First-principles data

[r2SCAN] diamond-cubic Ge [Fd-3m], N_Ge–Si_Ge center, at the measured lattice, charge -1, Cs symmetry, local vibrational mode: the 4th highest of 5: isotope shift of the harmonic wavenumber (³⁰Si in place of ²⁸Si at the defect's Si) = -6.2 cm-1, isotope shift of the harmonic wavenumber (¹⁵N in place of ¹⁴N at the defect's N) = -1.8 cm-1
[r2SCAN] baddeleyite-type HfO2, C_O–La_Hf center, charge -1, at a 4-fold site of O, C1 symmetry, local vibrational mode: the only one, an asymmetric Hf-C-Hf stretch (remark: its lab check passed, but had no case like this): isotope shift of the harmonic wavenumber (¹³C in place of ¹²C at the defect's C) = -28.3 cm-1
[r2SCAN] B3 AlAs, O_As–O_As center, charge +2, C2v symmetry, local vibrational mode: the highest of 10 found about its light atoms, shared by the defect's O and O (remark: further local modes may be missing): isotope shift of the harmonic wavenumber (¹⁸O in place of ¹⁶O at both of the defect's O) = -22.1 cm-1
[r2SCAN] α-quartz GeO2 [P3121], Hf on Ge's site next to P on Ge's site, charge +1, C1 symmetry, local vibrational mode: the 2nd highest of 9, mainly a stretch of O-P (remark: its lab check passed, but had no case like this): isotope shift of the harmonic wavenumber (¹⁸O in place of ¹⁶O at an O 1.53 Å from the defect's P) = -30.7 cm-1
[r2SCAN] wurtzite GaN, Mg_Ga–Mn_Ga center, charge -1, Cs symmetry, local vibrational mode: the 2nd highest of 4, in a phonon gap (remark: its lab check passed, but had no case like this): isotope shift of the harmonic wavenumber (²⁶Mg in place of ²⁴Mg at the defect's Mg) = -5.6 cm-1
[r2SCAN] wurtzite ZnO [P63mc], Li on Zn's site next to interstitial Li, charge 0, Cs symmetry, local vibrational mode: the 5th highest of 8, shared by the defect's Li and Li, in a phonon gap (remark: its lab check passed, but had no case like this; the structure may be metastable in r2SCAN): isotope shift of the harmonic wavenumber (⁶Li in place of ⁷Li at both of the defect's Li) = 9.5 cm-1
[r2SCAN] zinc-blende CdTe, P_Te–H_i center, charge 0, C3v symmetry, local vibrational mode: the 4th highest of 4 (remark: the structure may be metastable in r2SCAN): isotope shift of the harmonic wavenumber (D in place of the defect's H) = -2.2 cm-1, harmonic H/D wavenumber ratio (D in place of the defect's H) = 1.011
[r2SCAN] molybdenite (MoS2) [P63/mmc], Cl_S–N_S center, 2H polytype, at the measured lattice, charge 0, C3v symmetry, local vibrational mode: the 3rd highest of 3, mostly of atoms other than the defect's N, in a phonon gap (remark: its lab check passed, but had no case like this): isotope shift of the harmonic wavenumber (¹⁵N in place of ¹⁴N at the defect's N) = -0.3 cm-1
[r2SCAN] A-type La2O3, Al_La–V_O center, charge +2, at a 6-fold site of O, 4-fold site of O and a 4-fold site of O, C1 symmetry, local vibrational mode: the 4th highest of 4 (remark: its lab check passed, but had no case like this): isotope shift of the harmonic wavenumber (¹⁸O in place of ¹⁶O at an O 1.82 Å from the defect's Al) = -14.1 cm-1
[r2SCAN] 4H-SiC [P63mc], C_i–C_i center, 4H polytype, charge +1, Cs symmetry, local vibrational mode: the 3rd highest of 4, shared by the defect's C and C: isotope shift of the harmonic wavenumber (¹³C in place of ¹²C at both of the defect's C) = -32.9 cm-1